First-principles data

r2SCAN gives monoclinic LaLuS2F2 (C2/m) a mean distance from La to its 3 nearest neighbours of 2.412 Å and a mean distance from Lu to its 3 nearest neighbours of 2.229 Å.